According to r2SCAN+rVV10, the etch step SF6(g) → 2 F (each on 1 Ni) + SF4 (on 1 Ni), where the SF4 is held only through its F, with no bond from its S to the surface (SF6 breaking its S-F bond) on bare NiO(100) (1.38 nm² cell) (remark: not checked against measurements; a barrierless path may exist; a spin crossing wasn't calculated; a structure isn't fully relaxed; no Hubbard U) has an activation energy Ea, referenced to the adsorbed state of 0.55 eV, an energy of the TS referenced to the separated reactants of 0.19 eV, a reverse activation energy of 1.22 eV and an overall barrier (largest rise from any state to a later one) of 0.55 eV.
According to HSE06-D3(BJ)//r2SCAN+rVV10, the reaction H(g) + SiH2Cl* → SiH2* + HCl(g) (abstraction by a radical) at a surface C atom on otherwise hydrogen-terminated diamond(111) (neighbouring C site occupied by H, cell area 0.88 nm²) (remark: r2SCAN+rVV10 missed its lab check on barriers) has an Ea (relative to the adsorbed state) of 0.51 eV, an apparent barrier referenced to separated reactants of 0.48 eV, a reverse barrier from the adsorbed products of 0.62 eV and a ΔE‡_overall, largest rise from any state to a subsequent one, desorption step included of 0.51 eV.